Rb13S2 [R-3] | DFT-r2SCAN | magnetic moment 0.00 Bohr magnetons per atom
PNCl2 [I-42d] | r2SCAN+D4 | magnetic moment 0.00 Bohr magnetons per atom